Computed values

HSE06 ΔSCF on r2SCAN+rVV10 geometries run on α-cristobalite SiO2(101) surface with 4.9 single silanol groups per nm², N atom (in C7H11NZr; bonded to 2 C and Zr; accepting an H bond from O) of the adsorbed product of the step O-Zr(C5H5)(NMe2)2* + H → O-Zr(C5H5)(NMe2)* + HNMe2 (earlier: ZrCp(NMe2)3 binds at O-H and loses NMe2 as HNMe2), surface coverage 0.61 nm⁻² (remark: not checked against measurements; the product may have lower forms) finished: N 1s core-level shift relative to N bonded to 2 C and Zr in gas-phase ZrCp(NMe2)3 = 0.00 eV